Calculated properties

Compound & System & Method & Remark & Result \\
\hline
diamond cubic silicon & Zr interstitial defect, lowest-energy configuration for each charge state & DD-r2SCAN & the spin is unsure & relaxation volume ΔV$_{rel}$ of the 0 charge state 13.6 Å3; dE_f/dε for biaxial strain in the (001) plane, tension positive, q = 0 -106 meV/%; dE_f/dε for uniaxial stress ∥ [110] (ε > 0 in tension, q = 0, min. over orientations) -52 meV/%; strain sensitivity of the defect formation energy under [110] uniaxial tensile stress, signed maximum over orientations (q = 0) -48 meV/% \\
Al(CH3)Cp adsorbed on Al-terminated γ-TiAl(110) & - & rev-vdW-DF2 & - & shortest Al_ads–Al_surf distance 2.58 Å; d(Al_ads–Ti_surf), shortest 2.63 Å; d(C_ads–Al_surf), shortest 2.42 Å; longest aluminum-carbon bond length in the adsorbate 2.15 Å; longest C-C bond length in the adsorbate 1.45 Å \\